Formula & Space group & Functional & Result \\
\hline
2H delafossite copper indium oxide & - & PBEsol & a 3.296 Å; c lattice constant 11.51 Å; crystallographic density D$_x$ 6.451 g/cm^3; mean nearest-neighbor separation 1.911 Å \\
SrGd2Si2Se8 & Cc & PBE+U & a 16.11 Å; lattice parameter b 9.540 Å; c lattice constant 10.66 Å; interaxial angle β in the conventional cell 120.0 ° \\